First-principles data

PBEsol on HSE06 geometries run on 4H-SiC, F-B pair (F_i–B_Si), 4H polytype, charge -1, spin 1/2, on the quasi-cubic site of Si, about C1 symmetry, nucleus: C with 4 Si at 1.88 to 1.91 Å, 3.31 Å from the atom with the most spin (remark: this charge is never the stable one) finished: isotropic ¹³C hyperfine coupling a = 25.4 MHz, axial ¹³C hyperfine coupling b (A∥ = a + 2b) = 2.69 MHz, net spin on the atom (in its Voronoi cell) = 0.027 electrons
DD-PBE0 on HSE06 geometries run on cubic diamond (C), Sn-B pair (Sn_C–B_C), charge 0, spin 1/2, about C3v symmetry, nucleus: C with 4 C at 1.51 to 1.56 Å, 4.37 Å from the atom with the most spin, mean of 3 alike finished: isotropic ¹³C hyperfine coupling a = 3.84 MHz, axial ¹³C hyperfine coupling b (A∥ = a + 2b) = 1.60 MHz, net spin on the atom (in its Voronoi cell) = 0.011 electrons